GaAlAsSb (Pmm2)
functional: DFT (PBEsol)
density: 4.718 g/cm³
mean distance to the nearest neighbour: 2.526 Å
lattice constant a: 4.179 Å
lattice constant b: 4.179 Å
lattice constant c: 5.913 Å
mean distance from the As site to its 4 nearest neighbours: 2.498 Å

In$_3$ScO$_6$ (R32, #155)
functional: DFT (PBEsol)
density: 6.504 g/cm³
mean distance to the nearest neighbour: 2.098 Å
lattice constant a: 5.447 Å
lattice constant c: 28.94 Å